hexagonal La3Ca (P-6m2), same cell size and shape as CaY3; r2SCAN; resistivity times mean free path, ρλ (along c) 35.37 10⁻¹⁶ Ω m²
KBaRu2O6 (Pmmm); MACE-MPA-0 (machine-learned potential) (remark: without LO-TO splitting); top optical phonon 601 cm-1
orthorhombic MoTa2ZrB4 (Pmm2); PBEsol (remark: without LO-TO splitting); top optical phonon 694 cm-1
monoclinic Al6WNbTi4 (C2/m); r2SCAN; energy of formation -0.38 eV/atom
cubic RhVSb (F-43m); optPBE-vdW; net moment 0.33 μB/atom
rock-salt TiC (Fm-3m), +0.75% uniaxial strain along [001]; PBEsol (remark: without LO-TO splitting); top optical phonon 543 cm-1
monoclinic ordered Cs0.5Rb0.5AlS2 (C2), -2% uniaxial deformation along [010]; N12-SX; theoretical smallest direct gap 4.594 eV
monoclinic NiRhHg2Mg2 (C2); PET-OMat-S (machine-learned potential); volume 20.0 Å³/atom